Calculated properties

In3Al2AsSb4 in Cm, no. 8, Pb replacing In (site 2 of 3), 1 out of 9; PBEsol+D3 (remark: doubtful: it includes the strain energy of another functional's geometry); substitution energy E_sub 0.84 eV
(1 1 1)-oriented face-centered cubic elemental ruthenium surface, slab thickness = 15.2 Å; PBEsol; surface energy γ 2.81 J/m2